Simulation summary

| Crystal | Symmetry | Functional | Magneto-crystalline anisotropy energy density K_MCA [MJ/m³] | Magnetocrystalline anisotropy energy [meV per magnetic atom] | μ₀M_spin [T] |
|---|---|---|---|---|---|
| potassium scandium chromium bromide (KScCrBr6) | C2/c | r²SCAN with spin–orbit coupling | 0.097 | 0.17 | 0.16 |